The (001) face of manganese monoboride (MnB) (Cmcm) (film thickness 17.6 Å) was studied in HSEsol, where its net magnetic moment μ equals 1.33 Bohr magnetons per atom.
Within HSE06 hybrid DFT, the (0001) face of 1T-NiLi₂O₂ (film thickness 9.9 Å) is found to have a net magnetic moment μ of 0.40 Bohr magnetons per atom.
A (001)-oriented slab of Zn₃Fe₄ (thickness ≈ 10 Å, indexed as {100} in the underlying cubic cell) was studied in GGA-PBEsol, where its net magnetic moment μ equals 1.03 Bohr magnetons per atom.
The (11-20) face of cobalt aluminide (CoAl) (P3m1) (film thickness 4.0 Å) was studied in HSE06 hybrid DFT, where its net magnetic moment μ equals 0.89 Bohr magnetons per atom.
Pt₂NiCo (P-1) was studied in HISS, where its net magnetic moment μ equals 0.93 Bohr magnetons per atom.
Pt₆RhCo₃La₂ (C2/m) was studied in GGA-PBEsol (remark: not the ground state), where its net magnetic moment μ equals 0.42 Bohr magnetons per atom.
MnNiS2O8 (P-3m1) was studied in TASK, where its net magnetic moment μ equals 0.58 Bohr magnetons per atom.
A sheet of Ag2CrBr6 (R-3) (2 layers) was studied in HSEsol (remark: doubtful: the run may have ended in a false, metastable or unconverged electronic or spin state), where its net magnetic moment μ equals 0.22 Bohr magnetons per atom.